Simulation summary

Crystal & Symmetry & Case & Functional & Remark & Result \\
\hline
Mg2SnZn2Te5 & I-4m2 & - & r²SCAN & - & atomic volume 34 Å³/atom \\
Pb$_{3}$CdSe$_{4}$ & No. 38 & - & r2SCAN+rVV10 & - & density ρ 7.929 g/cm^3; mean nearest-neighbor separation 2.806 Å; lattice parameter a 8.689 Å; unit-cell parameter b 4.159 Å; c-axis length 12.17 Å; average distance from the Se site to its 5 nearest neighbors 2.974 Å \\
CoNiB2 & Pmc21 & - & AM05 & doubtful: the average over energy may be far from the value at the Fermi level itself, and can even change the other way & density of states N(E) averaged over approximately E$_{F}$ ± 0.2 eV 0.589 states/eV per atom \\
Au$_{3}$AsSe$_{4}$ & No. 215 & - & PBEsol & - & density of states N(E) averaged over approximately E$_{F}$ ± 0.2 eV 0.544 states/eV per atom; G$_{VRH}$ 8.94 GPa; E$_{Hill}$ 25.71 GPa; elastic modulus C$_{11}$ 75.58 GPa; elastic modulus C$_{12}$ 66.68 GPa; elastic modulus C$_{44}$ 14.21 GPa \\
Ta$_{2}$Ti$_{3}$ & No. 12 & - & BEEF-vdW & - & density of states N(E) averaged over approximately E$_{F}$ ± 0.2 eV 1.916 states/eV per atom \\
BaNa$_{6}$As & No. 166 & - & WC & - & formation energy from the elements -0.1 eV per atom \\
Ni$_{3}$In$_{2}$Bi & No. 191 & - & OFR2 & - & density of states N(E) averaged over approximately E$_{F}$ ± 0.2 eV 0.707 states/eV per atom \\
EuCuTeF & No. 129 & - & B3PW91 & - & magnetic moment 1.8 Bohr magnetons per atom \\
BaAg2AlS4 & I-42m & - & PBEsol & - & atomic volume 22 Å³/atom \\
MoRu$_{3}$Ni$_{2}$ & No. 38 & uniaxial strain ε = -1% along [100] & r²SCAN & - & density of states N(E) averaged over approximately E$_{F}$ ± 0.2 eV 0.992 states/eV per atom; strain energy per atom 1.733 meV atom⁻¹; uniaxial stress (+ tensile, − compressive) -4.198 GPa \\
Mg$_{3}$CdSn$_{2}$Se$_{6}$ & No. 99 & - & rev-vdW-DF2 & - & formation energy from the elements -0.6 eV per atom \\
Au$_{2}$CuIn & No. 139 & - & PET-OMAD-S (machine-learned potential) & - & G$_{VRH}$ 10.93 GPa; E$_{Hill}$ 31.84 GPa; relative energy E$_{rel}$ (reference: Pmmn structure) 23.77 meV atom⁻¹; Poisson's ratio from the Hill-averaged bulk and shear moduli 0.457; longitudinal wave velocity of the polycrystalline aggregate 3.094 km s⁻¹; transverse sound velocity v$_{t}$ of the polycrystalline aggregate 0.873 km s⁻¹ \\
Sb3Ga3N5As & P3m1 & at 1 GPa & LDA & - & density of states N(E) averaged over approximately E$_{F}$ ± 0.4 eV 0.221 states/eV per atom \\
Nb$_{3}$Pd$_{4}$Si$_{4}$ & No. 71 & - & r2SCAN+rVV10 & - & density of states N(E) averaged over approximately E$_{F}$ ± 0.4 eV 0.536 states/eV per atom \\
YLu$_{2}$Sc$_{3}$Pd$_{6}$ & No. 71 & uniaxial strain ε = -1% along [001] & r²SCAN & - & density of states N(E) averaged over approximately E$_{F}$ ± 0.4 eV 0.598 states/eV per atom; strain energy per atom 0.603 meV atom⁻¹; uniaxial stress (+ tensile, − compressive) -1.020 GPa \\
Ba$_{2}$Au$_{6}$AlTl$_{5}$ & No. 6 & - & r²SCAN & - & atomic volume 25 Å³/atom \\